First-principles data

With r²SCAN, we obtain for KTlF4 (P31) an electron density-of-states effective mass of 0.58 mₑ, an effective density of states in the conduction band at 300 K of 1.1e+19 per cm³, an E_CB2 − E_CB1 of 1.18 eV, a hole effective mass mh* of 48 mₑ, a hole density-of-states effective mass of 22 mₑ and a Nv at 300 K of 2.6e+21 per cm³.

With r²SCAN, we obtain for orthorhombic Sc3Mg2Co (Cmmm, orthorhombic) a d ln M/d ln V of 2.38 and a B of 50.3 GPa.

Calculations on monoclinic Au2TeS (Cm, monoclinic) with r²SCAN+rVV10 yield a mean atoms-in-molecules (AIM) charge on Au of 0.02 e, a mean atoms-in-molecules (AIM) charge on Te of 0.35 e and a mean atoms-in-molecules (AIM) charge on S of -0.39 e.

Calculations on tetragonal Ag2InAl2 (P4/mbm, tetragonal) with r²SCAN yield a small-sphere absorption in water over the 400–700 nm range of 7.8 μm²/μm³ and a small-sphere absorption in water over the 700–1350 nm range of 2.2 μm²/μm³.

Calculations on La2CdRhO6 (P21/c) with r²SCAN yield a rhodium site moment of 0.54 μ_B.

With r²SCAN+U, we obtain for tetragonal MgGaCrO4 (P4_122, tetragonal) a B/G ratio of 2.27, a vl of 7.85 km/s, a transverse sound velocity of 4.14 km/s, a vm of 4.63 km/s, a θ_Debye of 631 K and an amorphous limit of the lattice thermal conductivity of 1.9 W/(m·K).

With r²SCAN+rVV10, we obtain for C8H12N2O6 (P21) an E_hull of 194 meV atom⁻¹, a cohesive energy of 4.68 eV atom⁻¹ and a crystallographic density Dx of 1.59 g/cc.

With r²SCAN, we obtain for monoclinic La3Mg7Pt4 (C2/m, monoclinic) a spectral extent of optical hyperbolicity of 0.00 eV and an average imaginary part of the interband relative permittivity (800–2500 nm) of 42.